Ga₈TeSe₃S₄, freestanding sheet by DFT (PBE) (remark: doubtful: the cell and its end members may not have kept one structure) → energy of mixing from Ga2SeS and Ga2TeS as such sheets -0.454 meV/atom